Computed values

formula & system & method & remark & result \\
\hline
freestanding HfO₂ membrane with (011) faces and 8 cation layers, derived from the polar oIII polymorph (Pca2_1) & P_s along c, 1 × (OH⁻ on the + face, H⁺ on the − face) adsorbed per cell of area 37 Å² & one-shot HSE06 on r2SCAN+rVV10 orbitals and geometries & not checked against measurements; the bare film is only metastable; sensitive to the arrangement of H & change in ionization potential relative to the bare film (from the bulk VBM, averaged over both surfaces) 0.48 eV \\
alpha-quartz SiO₂ & complex of oxygen-site sulfur and a missing oxygen atom, charge -1, spin 1/2, about C1 symmetry, nucleus: O with 2 Si at 1.60 to 1.69 Å, 1.69 Å from the atom with the most spin & PBEsol on HSE06 geometries & a lower, rearranged state exists & a_iso(¹⁷O) -72.5 MHz; anisotropic part b of the ¹⁷O hyperfine interaction (A∥ = a_iso + 2b) -13.4 MHz; nuclear quadrupole coupling constant of ¹⁷O -3.81 MHz; integrated spin magnetization in the atom's Voronoi volume 0.089 electrons \\